Computed values

the gas-phase dissociative electron attachment e⁻ + Y(NH2)(OiPr)2 → Y(NH2)(OiPr)⁻ + OiPr was studied in ωB97M-V//ωB97X-D3(BJ) (remark: not checked against measurements), where its thermochemical threshold at 0 K equals 4.16 eV. Within HSE06, interstitial oxygen near the interfaces of a HfO₂/SiO₂ bilayer dielectric on Si(110) (2.3 Å into the amorphous HfO2 from interface 3, the second interface of SiO2 with HfO2, bonded to 3 Hf + 1 O at charge 0, bonded to 2 Hf at charge -2, Fermi level at the VBM of Si, against O2 molecules) (remark: one site in one model; not converged with the cell's size; not checked against measurements) is found to have an E_f (q = -2) of -0.28 eV. Within r2SCAN+rVV10, the band of the antisymmetric N-H stretch of weakly hydrogen-bonded NH2 bonded to Si (2 modes per cell) at the reacting site after the step N-MoF5* + NH3 → N-MoF4(NH2)* + HF (earlier: MoF6 binds at N-H and loses F as HF; one surface proton had also moved) on β-Si₃N₄(0001) with 6.0 NH₂/nm² and 6.0 NH/nm² (supercell cross-section 1.5 nm²) (remark: such values missed their lab check in r2SCAN+rVV10; the product may have lower forms) is found to have a harmonic wave number of the lowest-energy mode in the band of 3592 1/cm, a highest harmonic frequency in the band of 3617 1/cm, a harmonic vibrational frequency for an electric field normal to the surface of 3610 1/cm and a harmonic vibrational wavenumber for polarisation in the surface plane of 3601 1/cm. Within HISS, near-interfacial V_O in an amorphous HfO₂/Al₂O₃ bilayer, both layers amorphous (d = 0.9 Å from interface 1 into a-Al₂O₃, first shell 2 Al / 1 Hf) (remark: one site in one model; a metastable level in HSE06; a lower structure may be missing; the same calculation in HSE06 missed its lab check) is found to have a trap energy E_T − E_V for the +2/+1 transition, with respect to the a-HfO₂ valence band of 4.61 eV. Within r2SCAN molecular dynamics, one impact of a neutral 15 eV Ar atom on pristine (100) facet of TiN (polar angle 0°, impact parameter 1.08 Å relative to the outermost N and 1.12 Å relative to Ti 0.2 Å below the top, 0 K, depth referenced to the highest host atom (negative above)) (remark: one trajectory, not a mean) is found to have an increase in potential energy at t = 1.3 fs of -0.03 eV, an increase in potential energy at t = 8.9 fs of -0.03 eV, an increase in potential energy at t = 16.6 fs of 0.16 eV, an increase in potential energy at t = 24.4 fs of 1.55 eV, an increase in potential energy at t = 33.3 fs of 6.82 eV and an increase in potential energy at t = 38 fs of 9.33 eV. The band of the bend of CH bonded to two C (the lower in wavenumber of 2 such; 2 modes per cell) at the reacting site after the step Si-H* + Ir(acac)3 → Si-Ir(acac)2* + Hacac on Si(100)-(2×1), with one H on each dimer atom (1.2 nm² cell) was studied in r2SCAN+rVV10 (remark: not checked against measurements; the product may have lower forms), where its IR intensity per cell with the field normal to the surface equals 20 km/mol. Within RPBE on r2SCAN geometries, Fe diffusing by the vacancy mechanism in TiC in Fm3̄m (C sublattice, paired with V_C, rich limits at the elemental references or the onset of spontaneous vacancy formation, other compounds not considered) (remark: the same calculation in r2SCAN missed its lab check; a lower path may be missing; diffusion in real samples may be far faster) is found to have an activation energy for diffusion including vacancy formation in the titanium-rich limit of 1.68 eV and an activation energy for diffusion including vacancy formation in the carbon-rich limit of 2.18 eV. Within HSE06, S_{O} in monoclinic ZrO₂ (charge +3, spin 1/2, on the O site with 3 Zr at a mean 2.09 Å, about C1 symmetry, nucleus: O with 4 Zr at 2.12 to 2.31 Å, 2.89 Å from the atom with the most spin) (remark: this charge is never the stable one) is found to have a smallest-magnitude principal value of the ¹⁷O hyperfine tensor of -2.11 MHz, an intermediate-magnitude principal value of the ¹⁷O hyperfine tensor of -2.16 MHz, an oxygen-17 hyperfine interaction tensor eigenvalue farthest from zero of -13.5 MHz and a core-polarization contribution to the ¹⁷O isotropic hyperfine coupling constant of 2.97 MHz. An O atom (bonded to 2 In and 1 Ga at 1.82 to 2.12 Å) in a-InGaO (In:Ga = 3:1) (non-defective cell, melt-quench realization 6) was studied in r2SCAN with semicore states (remark: such values missed their lab check; a learned potential made the glass), where its nuclear quadrupole coupling constant C_Q of ¹⁷O equals 2.77 MHz. Within PBEsol, the band of the Si-Ge stretch of GeH3 bonded to Si (mixed with the motion of the slab's own bonds; 2 modes per cell) at the reacting site after the step Ge2H6(g) → GeH3* + GeH3* (at the two atoms of one dimer (bare Si and bare Si)) on Si₀.₅Ge₀.₅(001)(2×1) with chemisorbed H on all spectator sites (supercell cross-section 2.5 nm²) (remark: the product may have lower forms) is found to have an intensity-weighted average harmonic wavenumber of 402 1/cm. CH₃OH* dissociation to CH₂OH* and H* on Rh(211) with 1.7 preadsorbed methylcyclopentadienyl groups per nm² (cell cross-section 1.78 nm^2) was studied in optB88-vdW//rev-vdW-DF2 (remark: the same calculation in rev-vdW-DF2 missed its lab check on clean surfaces' barriers; the layer has a lower arrangement that the search missed; any barrier to entering the layer is left out), where its saddle-point energy with respect to the gaseous reactant equals -0.20 eV. the formation of Al(Cp)* and CH₃CH(CH₂)CH₃* from Al(CH₃CH(CH₂)CH₃)(Cp)* over the mixed Al/Ru-terminated (110) facet of RuAl was studied in RPBE//rev-vdW-DF2 (remark: an adsorbate's ring lies on the surface, and has nearly left its metal; the barrier may be far too high, as the top wasn't joined to the reactant; no saddle, as the path falls straight to the products), where its energy of the highest point on the proposed path relative to the adsorbed reactant equals 1.14 eV. the gas-phase protolysis MoH2Cp2 + HBr → MoHCp2Br + H2 was studied in ωB97X-D3(BJ), where its Δ_rS(298 K, 1 bar) equals -24.3 J/(mol K) and its change in zero-point energy on reaction equals -5.0 kJ mol⁻¹. An ordered monolayer of the thiol C12H26S (R-SH → RS* + ½ H2, R = dodecyl) on bare WC(0001), ending in W (Γ = 4.55 molecules nm⁻², 1/cell) was studied in r2SCAN+rVV10 on rev-vdW-DF2 geometries (remark: not checked against measurements), where its monolayer formation energy per molecule from the uncoated substrate and the vapor (negative values favorable) equals -3.59 eV and its work function of the bare surface equals 5.15 eV. A free-standing 1.14 nm thick (110) film of Cu in Fm-3m (9 atomic layers, with 5.5 H atoms/nm² adsorbed in an ordered layer on the top face) was studied in r2SCAN (remark: not checked against measurements), where its adsorption energy per H atom relative to ½ H₂ (negative = bound, no ZPE) equals -0.18 eV. Within r2SCAN on HSE06 geometries, a nearest-neighbor Hᵢ–Al_{Si} pair in HfSiO₄ in I4₁/amd (spin-1/2 center with charge -1 and roughly C1 symmetry) (remark: this charge is never the stable one) is found to have a total spin population on the Al atoms of 0.00 electrons, a total spin population on the H atoms of 0.59 electrons, a total spin population on the Hf atoms of 0.02 electrons, a total spin population on the O atoms of 0.39 electrons and a total spin population on the Si atoms of 0.00 electrons. SiH₄* dissociation to SiH₃* + H* on the (100) face of Ni-terminated δ-Ni₂Si, axes chosen so that b < a < c, carrying 5.7 Cl per nm² (cell cross-section 1.05 nm^2) was studied in harmonic transition-state theory on optB88-vdW//rev-vdW-DF2 (remark: the same calculation in rev-vdW-DF2 missed its lab check on clean surfaces' barriers), where its log10 of the forward rate coefficient in s⁻¹ at 200 °C equals 8.8, its log10 of the forward rate coefficient in s⁻¹ at 300 °C equals 9.6, its log10 of the forward rate coefficient in s⁻¹ at 400 °C equals 10.1, its log10 of the reverse rate constant in s⁻¹ at 300 °C, per site at unit coverages equals 8.3 and its base-10 logarithm of the reaction probability per incident gas molecule at 300 °C, if not blocked by the layer equals 0.0. the aqueous first transition state for F⁻ cleavage of the Si-N linkage in Si(OH)₃-NH₂, a cluster representing silicon nitride (6 further explicit waters, etchant at 1 mol/L, associative path; at this point: Si-F forms) was studied in ωB97M-V/SMD//B3LYP-D4, where its WBI of the Si–N bond to the leaving group equals 0.47, its q_IAO(central Si) equals 1.85 e, its partial charge on the leaving nitrogen from intrinsic atomic orbital analysis equals -0.78 e and its Wiberg bond order of the Si–F bond being formed equals 0.18. Ge on Al's site next to Mg on Al's site in α-Al2O3 in R-3c (in its lowest form at each charge) was studied in DD-r2SCAN (remark: the pair may not be bound; its two charges lie on unlike sites or axes; not checked against measurements), where its trap level E_t − E_v (0/2-) equals 7.56 eV, its d(E_T − E_V)/dp, 0/-2 level equals 38 meV/GPa and its pressure derivative of the (0/-2) level depth below the conduction-band minimum equals 12 meV/GPa. Si_Mg-doped MgZnO₂ (Pmc21) at 12.5% site fraction, 2.6×10²¹ Si/cm³ (ordered alloy supercell, periodic charge-neutral doping, pristine r2SCAN lattice constants, SOC not included) was studied in LAK on r2SCAN geometries (remark: not checked against measurements; the Fermi level is uncertain), where its Fermi energy measured from the bottom of the conduction band equals 2.064 eV. A free-standing (110) slab, 1.13 nm thick, of CoSi₂ in Fm3̄m (6 atomic planes, ordered array of 5 Cl adatoms per nm² on the upper surface, at 300 K, current flow in the [11̄0] direction) was studied in RPBE on rescaled r2SCAN geometries (remark: not checked against measurements), where its ballistic conductance per unit width at E − E_F = -0.2 eV equals 6.99 G₀/nm, its ballistic conductance per unit width at E − E_F = -0.1 eV equals 7.45 G₀/nm, its ballistic conductance per unit width at E − E_F = +0.1 eV equals 8.92 G₀/nm and its ballistic conductance per unit width at E − E_F = +0.2 eV equals 9.08 G₀/nm. Within r2SCAN+rVV10 on rescaled r2SCAN geometries, Nᵢ in Mo₂C in Pbcn (preferred site, N from NH₃ with H₂ evolution) (remark: not checked against measurements; the lowest interstitial has a host atom off its site, which may take a high barrier to reach; in the undisturbed crystal it would dissolve less, bind to vacancies more strongly and perhaps move faster) is found to have a solution energy without ZPE correction of 1.48 eV and an E_sol incl. r2SCAN ZPE of 1.06 eV. Within r2SCAN+rVV10, Co on Bi's site in rhombohedral Bi2Te3 in R-3m is found to have a shortest Co–Te bond length, q = -1 of 2.78 Å, a Co dopant offset from the lattice site at q = -1 of 0.17 Å, a shortest Co–Te bond length, q = -2 of 2.65 Å and a Co dopant offset from the lattice site at q = -2 of 0.26 Å. An F atom (bonded to Hf of the surface; accepting an H bond from O) of reacted XeF2 (split into Xe (with no bond to the surface) and 2 × F (on Hf)) on hydroxylated m-HfO₂(001) at a bridging OH coverage of 7.6 nm⁻² (0.95 nm⁻² coverage) was studied in r2SCAN ΔSCF on r2SCAN+rVV10 geometries (remark: its lab check passed, but had no case like this; other products may be lower), where its E_B(F 1s) (adsorbate-free surface E_vac = 0, calibrated to one experimental line) equals 688.44 eV. A C self-interstitial paired with vanadium incorporated on the Si sublattice in 4H-SiC in P6₃mc (4H polytype, charge +1, spin 1, on the quasi-cubic site of Si, about C3v symmetry, nucleus: Si with 4 C at 1.86 to 1.92 Å, 3.93 Å from the atom with the most spin, mean of 3 alike) was studied in r2SCAN on HSE06 geometries (remark: the ground state is unsure; the isotropic part lacks core polarization), where its isotropic ²⁹Si hyperfine parameter A_iso equals -14.9 MHz and its anisotropic ²⁹Si hyperfine constant b (A∥ = a + 2b) equals -1.76 MHz. the Si-Si bond oxidation of Si(OH)₃-Si(SiH₃)(GeH₃)₂ (SiGe cluster model) by HO₂⁻ in aqueous solution (explicit solvation by 3 extra waters, 1 molar etchant, oxidation in more than one elementary step) was studied in r2SCAN-D4/SMD//B3LYP-D4 (remark: this method missed its lab check), where its Gibbs free energy of activation ΔG‡ at 25 °C for the greatest climb from the reactants or any previously reached minimum equals 42.8 kJ mol⁻¹ and its per-bond log10 TST rate (rate in s⁻¹) for 1 M etchant at T = 25 °C equals 5.3. The band of the O-H stretch of OH bonded to La and Si (one mode per cell) at the reacting site before the step La-O-H* + HfCl4 → La-O-HfCl3* + HCl (earlier: LaCp3 binds at O-H and loses Cp as CpH, then H2O replaces the grafted group's Cp with OH, releasing CpH (twice)) on alpha-cristobalite SiO₂ (101) surface carrying 4.9 × 10¹⁴ single silanols/cm² (supercell cross-section 1.6 nm²) was studied in r2SCAN+rVV10 (remark: not checked against measurements; other bonds also changed, which the equation doesn't show), where its IR intensity per cell with the field normal to the surface equals 8.5 km/mol. The reaction AsH3(g) → AsH2* + H* (dissociative adsorption; AsH2 goes to the In atom and H to the As atom) at two bonded surface atoms (bare In and bare As) on unpassivated clean GaAs(110) surface (periodic surface cell, 1.35 nm²) was studied in r2SCAN+rVV10, where its d(As–In) at the TS (bond formed) equals 2.67 Å, its d(H–As) at the TS (bond formed) equals 1.76 Å, its TS bond length of the As–H bond that is cleaved equals 1.89 Å and its minimum possible magnitude of the imaginary frequency at the saddle point equals 782 1/cm. Within r2SCAN, O on P's site next to Si on In's site in zinc-blende InP in F-43m (charge +2, Cs symmetry, local vibrational mode: the 4th highest of 7 found about its light atoms) (remark: the defect has a further local mode, which wasn't calculated; may lie within the host's longitudinal optical band) is found to have a mode kinetic energy fraction on the defect Si of 0.19, a kinetic energy fraction of the mode localized on the larger contributor of the 2 P neighbors at 2.32 Å from the defect Si of 0.17, a mode KE fraction on one P at 2.32 Å from defect Si (lower of 2 values) of 0.17, a fraction of the mode's kinetic energy on a P atom 2.40 Å from the defect's Si atom of 0.10 and a mode kinetic energy fraction on the defect O of 0.09. a bilayer of GaSe-type GaInS2 (S-In-Ga-S from the bottom) on ZrS2 in AbC AccA stacking (stacking listed bottom to top, anions in uppercase, layers strained to a common in-plane lattice constant) was studied in rev-vdW-DF2 (remark: not checked against measurements), where its vertical separation between the closest atomic planes of neighboring layers equals 2.966 Å, its electrostatic potential difference (vacuum above minus vacuum below) equals 371.1 mV, its rigid-layer shear mode frequency equals 17.2 1/cm and its rigid-layer breathing mode frequency equals 35.4 1/cm. Within LAK on r2SCAN geometries, an H atom (neighbours Zn at 1.63 Å (which has 3 O), Zn at 1.70 Å (3 O); nearest O at 2.79 and 2.89 Å) at an O vacancy holding one H (charge 0; as H on metal; the missing O was bonded to 4 Zn; nearest metals Zn at 1.8 Å, Zn at 2.2 Å, Zn at 2.8 Å, Zn at 2.9 Å and In at 3.4 Å) in amorphous In-Ga-Zn-O (In:Ga:Zn = 1:3:6) (remark: not checked against measurements; a learned potential made the glass; it may ionize in a larger cell; this form is never the stable one in HSE06) is found to have a ¹H isotropic hyperfine coupling constant of 16.9 MHz, a smallest-magnitude principal value of the ¹H hyperfine tensor of 15.0 MHz, a ¹H HFCC (intermediate-magnitude principal component) of 15.3 MHz and a strongest principal hyperfine coupling to the hydrogen-1 nucleus of 20.3 MHz. The reaction N2H4(g) + H* → N2H3* + H2(g) (exchange with a surface group; the molecule's H atom bonds to the surface group's H atom, and the rest of the molecule stays on the surface) at a surface Al atom on otherwise clean AlN(101̄0) (slab area 1.23 nm² per cell) was studied in rev-vdW-DF2//r2SCAN+rVV10 (remark: not checked against measurements; a higher saddle may lie on the way; the barrier may be largely the molecule's release from another site; the saddle covers only a later part of the step; the saddle may be that of another motion), where its activation energy from the adsorbed state equals 1.56 eV, its energy of the activated complex with the isolated reactants taken as zero equals -1.12 eV and its overall E_a (max. rise from any state to a later state, incl. desorption) equals 1.75 eV.